formula & space group & system & method & remark & result \\
\hline
Pt$_{7}$Ni$_{2}$ & #162 & - & r2SCAN & - & lowest optical phonon at the zone centre (negative if imaginary) 63.08 cm⁻¹ \\
α-quartz silica & - & +4.5% shear strain between [1-100] and [0001] & PBEsol & - & lowest optical phonon at the zone centre (negative if imaginary) 115.1 cm⁻¹ \\
NiSi2 & P4/mmm & - & PET-OMat-S (machine-learned potential) & - & lowest optical phonon at the zone centre (negative if imaginary) 169.6 cm⁻¹ \\
MgCdTe$_{2}$ & #115 & - & LDA & - & computed smallest direct gap 1.225 eV \\
SrGeNb$_{2}$O$_{8}$ & #12 & -3% biaxial strain in the (001) plane & r2SCAN & - & volume 14 Å³/atom \\
In$_{3}$AlN$_{4}$ & #215 & +2% biaxial strain in the (001) plane & r2SCAN & - & energy relative to the unstrained cell 5.642 meV/atom; mean in-plane stress, positive in tension 3.223 GPa \\
LiScIrSb & F-43m & - & MACE-MPA-0 (machine-learned potential) & - & lowest optical phonon at the zone centre (negative if imaginary) 137.1 cm⁻¹ \\
ZrGaAl & Pmma & - & HSE06 & - & density of states within about 0.2 eV of the Fermi level 0.325 states/eV per atom \\
Ca$_{2}$AlGaO$_{5}$ & #8 & - & LAK & doubtful: it includes the strain energy of another functional's geometry & energy of mixing from Ca2Al2O5 and Ca2Ga2O5 in the Fmmm structure 1.054 meV/atom \\
V4Rh & C2/m & - & r2SCAN & - & lowest optical phonon at the zone centre (negative if imaginary) 147.8 cm⁻¹ \\
MgZn$_{3}$S$_{3}$Se & #38 & - & r2SCAN & - & lowest optical phonon at the zone centre (negative if imaginary) 67.36 cm⁻¹; mean electronic relative permittivity 5.199; long-wavelength refractive index (mean over directions) 2.280 \\
CdZn$_{3}$Te$_{4}$ & #215 & - & HSE06 & - & computed smallest direct gap 1.911 eV \\
RhAlI$_{6}$ & #5 & - & r²SCAN+D3(BJ) & without LO-TO splitting & top optical phonon 259 cm-1 \\
Ti2TaZn & P4/mmm & - & PBEsol & - & lowest optical phonon at the zone centre (negative if imaginary) 136.5 cm⁻¹ \\
monoclinic La₂TeSeS & No. 10 & - & rVV10 & - & energy of formation -1.8 eV/atom \\
TiRuAl$_{2}$ & #216 & at 12 GPa & r2SCAN & - & computed smallest direct gap 0.730 eV \\
In$_{7}$P$_{2}$As$_{3}$Sb$_{2}$ & #160 & -0.75% uniaxial strain along [1-100] & PBEsol & - & energy relative to the unstrained cell 0.213 meV/atom; uniaxial stress, positive in tension -0.408 GPa \\
NbS & P-6m2 & +1% biaxial strain in the (10-10) plane & r2SCAN & without LO-TO splitting & top optical phonon 354 cm-1 \\
neodymium oxide & #12 & - & HSE06 & - & net moment 0.0 μB/atom \\
Ta5Pd2 & I4/mmm & +0.8% biaxial strain in the (001) plane & PBEsol & - & density of states within about 0.2 eV of the Fermi level 0.839 states/eV per atom; energy relative to the unstrained cell 2.074 meV/atom; mean in-plane stress, positive in tension 2.254 GPa \\
Au5Sn & R32 & -0.75% uniaxial strain along [0001] & r2SCAN & - & lowest optical phonon at the zone centre (negative if imaginary) 35.12 cm⁻¹ \\
GeSi7 & Cm & -2.4% biaxial strain in the (001) plane, other dimensions held & PBEsol & without LO-TO splitting & top optical phonon 529 cm-1 \\
Ba$_{2}$BeN$_{2}$ & #139 & +1.5% uniaxial strain along [100], other dimensions held & PBEsol+D3(BJ) & doubtful & mean electronic relative permittivity 6.798; long-wavelength refractive index (mean over directions) 2.607 \\
TiNb5C3 & P31m & - & SevenNet-0 (machine-learned potential) & doubtful: the cell and its end members may not have kept one structure & energy of mixing from Nb2C and Ti2C in the P-3m1 structure -11.02 meV/atom \\
W$_{2}$SO$_{5}$ & #99 & +1.5% biaxial strain in the (110) plane, other dimensions held & r²SCAN+rVV10 & doubtful: it relaxed to a cell whose proportions differ from the given one's by over 8% & energy relative to the unstrained cell 5.360 meV/atom; mean in-plane stress, positive in tension 3.169 GPa \\
InCu & #194 & - & r2SCAN & - & volume 19 Å³/atom \\
Bi2S2Se & R-3m & - & DSH & - & computed band gap 1.6 eV \\
CaAlNi$_{4}$ & #216 & - & PET-OMat-S (machine-learned potential) & - & longitudinal speed of sound in a polycrystal 5.426 km/s; transverse speed of sound in a polycrystal 2.651 km/s; elastic Debye temperature 370.4 K \\
In$_{2}$Al$_{2}$SbAs$_{3}$ & #115 & +1.5% uniaxial strain along [001] & HSE06 & without LO-TO splitting & top optical phonon 359 cm-1 \\
Ga$_{3}$AlP$_{3}$Sb & #160 & - & SG4 & - & energy of formation -0.3 eV/atom \\
CoPt$_{2}$Cu & #12 & - & r2SCAN & - & computed band gap 0.0 eV \\
NbRuMo$_{2}$ & #44 & - & PBEsol & - & bulk modulus 263 GPa \\